Calculated properties

Within PBEsol on r2SCAN geometries, solute W atoms in nickel monosilicide (space group No. 62) (chemical potentials bounded by the elemental phases or spontaneous vacancy formation, competing compounds not considered) (remark: the same calculation in r2SCAN missed its lab check) is found to have a Ni-rich equilibrium activation enthalpy of diffusion via V_Ni, with its most stable site as the zero of energy of 3.98 eV and a Q (V_Ni mechanism, equilibrium, Si-rich, from the most stable site) of 2.78 eV.
Within optB86b-vdW on r2SCAN geometries, solute Ag atoms in nickel monoaluminide (space group No. 221) (chemical potentials bounded by the elemental phases or spontaneous vacancy formation, competing compounds not considered) (remark: the same calculation in r2SCAN missed its lab check; this route is in doubt) is found to have a Ni-rich equilibrium activation enthalpy of diffusion via V_Ni, with its most stable site as the zero of energy of 4.77 eV and a Q (V_Ni mechanism, equilibrium, Al-rich, from the most stable site) of 2.41 eV.